[HSE06] Ga3Ni2Co [P4/mmm]: density of states within about 0.2 eV of the Fermi level = 0.263 states/eV per atom
[rev-vdW-DF2] HfSe2 (hafnium diselenide) [R-3m]: volume = 25.6 Å³ per atom
[r2SCAN] Cu2Rb3CsP2 [Pm], K at the Cs position, 1 in 4: lattice constant a = 6.325 Å, lattice constant b = 6.039 Å, lattice constant c = 6.597 Å, mean distance from the doped site to its 16 nearest neighbours = 3.765 Å, change in volume per atom = -1.471 %
[r2SCAN+SOC] Al2Nb2Ti3C3 [R-3m], neutral Nb vacancy, 40-atom cell, from the pure elements (remark: doubtful: it includes the strain energy of another functional's geometry): formation energy = 4.77 eV
[TPSSh] Zn6CdPbSe8 [P-42m], neutral Se vacancy (4-fold site), 32-atom cell: computed widest gap near the Fermi level = 1.082 eV, computed gap between filled and empty levels = 1.082 eV
[LAK] Ge2As2Te5 [P-3m1], Ag at the Te position (next to 3 As), 1 in 20 (remark: doubtful: it includes the strain energy of another functional's geometry): substitution energy = 1.01 eV
[PBEsol] Ni5Pt2Fe3 [P2/m]: magnetic moment = 1.18 μB per atom
[r2SCANh] PtKO6I [P312]: computed widest gap near the Fermi level = 3.527 eV, computed gap between filled and empty levels = 3.527 eV
[r2SCAN+SOC] Ag4GeSb3Te8 [R-3m], neutral Ag vacancy (site 1 of 2), 32-atom cell, from the pure elements (remark: doubtful: it includes the strain energy of another functional's geometry): formation energy = 0.10 eV
[PBEsol] Al3FeRu4 [P4/mmm]: density of states within about 0.4 eV of the Fermi level = 0.630 states/eV per atom, largest spin moment on one atom = 2.362 μB
[HSE06+D3(BJ)] Pd2GeO6 [C2/m], 2D sheet, 3 layers: electron affinity = 6.27 eV
[r2SCAN] Cu7Ni3(010) surface [C2/m], 3.5 Å film: mean distance to the nearest neighbour = 2.407 Å, distance between the film's outermost nuclei = 1.881 Å, shortest distance between two atoms = 2.351 Å